Computed values

Cd3Se2Te (P3m1) (+3% biaxial strain parallel to (0001)) was studied in MACE-MPA-0+D3(BJ) (machine-learned potential), where its min. optical phonon freq. at Γ (imag. as negative) equals 25.21 cm-1.
Within DFT-PBEsol, Ca3PSb (Pmm2) (biaxially strained by -2.25% in the (010) plane, cell otherwise fixed) is found to have a min. optical phonon freq. at Γ (imag. as negative) of 57.35 cm-1.
BiCuSeO (P4/nmm) (5 GPa) was studied in DFT-PBEsol, where its min. optical phonon freq. at Γ (imag. as negative) equals 65.92 cm-1.
Within DFT-PBEsol, PtInAl (F-43m) (+1.2% biaxial strain parallel to (001)) is found to have a min. optical phonon freq. at Γ (imag. as negative) of 158.9 cm-1.
Na2AgInP2 (P-4m2) was studied in DFT-PBE, where its min. optical phonon freq. at Γ (imag. as negative) equals 41.07 cm-1.
antifluorite Na2Te was studied in PW91, where its min. optical phonon freq. at Γ (imag. as negative) equals 132.9 cm-1 and its average high-frequency dielectric constant equals 4.276.
Within PET-OMat-S (machine-learned potential), Cr2Mn2C (P4/mmm) is found to have a min. optical phonon freq. at Γ (imag. as negative) of 52.05 cm-1.
Within PET-MAD-S 1.6+D3(BJ) (machine-learned potential), a 2D sheet of Sb2SeTe2 (ε_biax = +1% in plane) is found to have a min. optical phonon freq. at Γ (imag. as negative) of 51.88 cm-1.
KLaZr2O6 (P4/mmm) was studied in SevenNet-0+D3(BJ) (machine-learned potential), where its min. optical phonon freq. at Γ (imag. as negative) equals -76.92 cm-1.
Within MACE-MPA-0 (machine-learned potential), ordered Cs0.5Rb0.5I (P-3m1) is found to have a min. optical phonon freq. at Γ (imag. as negative) of 40.10 cm-1.
Within DFT-PBE, BaSrReSnO6 (P3m1) is found to have a min. optical phonon freq. at Γ (imag. as negative) of -129.3 cm-1.
Fe2P-type Pd2Si (7.5 GPa) was studied in DFT-r2SCAN, where its min. optical phonon freq. at Γ (imag. as negative) equals 51.02 cm-1.
hcp Cu (+2% biaxial strain parallel to (0001)) was studied in DFT-PBEsol, where its min. optical phonon freq. at Γ (imag. as negative) equals 117.1 cm-1.
Within DFT-r2SCAN, Mg3SeTe2 (Imm2) (+2.25% biaxial strain parallel to (010)) is found to have a min. optical phonon freq. at Γ (imag. as negative) of 56.97 cm-1.
Within PBE+D3(BJ), PtS2 (P-3m1) is found to have a min. optical phonon freq. at Γ (imag. as negative) of 293.0 cm-1.
YSc4N5 (Immm) was studied in PET-OMAD-S+D3(BJ) (machine-learned potential), where its min. optical phonon freq. at Γ (imag. as negative) equals 167.8 cm-1.
Within PET-OMat-S (machine-learned potential), α-Zr (P63/mmc) (+2% axial strain along [11-20] at fixed cross-section) is found to have a min. optical phonon freq. at Γ (imag. as negative) of 60.17 cm-1.
Within GFN1-xTB (tight binding), CuPt-ordered GaP0.5As0.5 (-1.5% biaxial strain parallel to (11-20)) is found to have a min. optical phonon freq. at Γ (imag. as negative) of 55.89 cm-1.
Within PET-OMat-S+D3(BJ) (machine-learned potential), In5GaP6 (P-4m2) is found to have a min. optical phonon freq. at Γ (imag. as negative) of 47.49 cm-1.
B2 FeAl (+2.4% biaxial strain parallel to (001)) was studied in DFT-r2SCAN (remark: doubtful), where its min. optical phonon freq. at Γ (imag. as negative) equals 332.6 cm-1.
Ga4Te2SeS (P3m1) was studied in SevenNet-l3i5+D3(BJ) (machine-learned potential), where its min. optical phonon freq. at Γ (imag. as negative) equals 15.82 cm-1.
CoCu (I41/amd) was studied in EAM (force field), where its min. optical phonon freq. at Γ (imag. as negative) equals 191.3 cm-1.
L12 NbRu3 (Pm-3m) was studied in DFT-PBEsol, where its min. optical phonon freq. at Γ (imag. as negative) equals 143.6 cm-1.
Within PET-OMAD-S (machine-learned potential), AlWCP (P3m1) is found to have a min. optical phonon freq. at Γ (imag. as negative) of 123.1 cm-1.
Within GFN1-xTB (tight binding), fluorite-type CoSi2 (+2% axial strain along [111] at fixed cross-section) is found to have a min. optical phonon freq. at Γ (imag. as negative) of 283.8 cm-1.
Within MACE-MPA-0 (machine-learned potential), Ba2PbHf3O9 (P4/mmm) is found to have a min. optical phonon freq. at Γ (imag. as negative) of -74.26 cm-1.
Within DFT-PBEsol, ordered Ga0.6Al0.4As0.8Sb0.2 (R3m) is found to have a min. optical phonon freq. at Γ (imag. as negative) of 37.98 cm-1.
Within DFT-r2SCAN, PbMnO3 (P63/mmc) is found to have a min. optical phonon freq. at Γ (imag. as negative) of -76.63 cm-1.
C1b AuMnSn was studied in PET-OMat-S (machine-learned potential), where its min. optical phonon freq. at Γ (imag. as negative) equals 139.8 cm-1.
Within PET-OMAD-S (machine-learned potential), InAl2N2As (Imm2) is found to have a min. optical phonon freq. at Γ (imag. as negative) of 96.83 cm-1.
Sc2AlN3 (I4/mmm) was studied in PET-OMat-S+D3(BJ) (machine-learned potential), where its min. optical phonon freq. at Γ (imag. as negative) equals 120.2 cm-1.
ordered Li0.5Na0.5TaO3 (P4/mmm) was studied in SevenNet-l3i5+D3(BJ) (machine-learned potential), where its min. optical phonon freq. at Γ (imag. as negative) equals -193.4 cm-1.